Computed values

| Crystal | Case | Functional | Result |
|---|---|---|---|
| second transition state in the aqueous cleavage of the Ge-O bond of Ge(OH)3-OSiH3 (a cluster model of SiGe's oxide) by HF | 6 further explicit waters, etchant at 1 mol/L, associative path; at this point: 2 H transfers | B3LYP-D4/C-PCM | Ge–O(leaving group) distance 1.973 Å; imaginary frequency magnitude 553 cm^-1 |
| third transition state in the aqueous cleavage of the Ge-O bond of GeF3-OSi(OH)3 (a cluster model of a silicate of Ge) by H3PO4 | 3 further explicit waters, etchant at 1 mol/L, associative path; at this point: Ge-O forms | B3LYP-D4/C-PCM | Ge–O(leaving group) distance 1.787 Å; imaginary frequency magnitude 70 cm^-1; length of the partially formed Ge-O bond 3.076 Å; attack angle relative to the bond to the leaving group 77 degrees |